{"formula": "Pb3CdSe4", "sg": "Amm2", "xc": "r2SCAN+rVV10", "average volume per atom [A^3/atom]": 27}
{"formula": "Cu5NiSn2", "sg": "R3m", "xc": "PET-OMat-S (machine-learned potential)", "average volume per atom [A^3/atom]": 14}
{"formula": "Pb4MgSeTe4", "sg": "I4/mmm", "case": "in the unit cell of Pb4CdSeTe4", "xc": "DFT-LDA", "calculated E_g^dir [eV]": 0.930}
{"formula": "NiCu", "sg": "Pm-3m", "xc": "GW (G0W0 from PBEsol)", "calculated VBM–CBM gap [eV]": 0.0}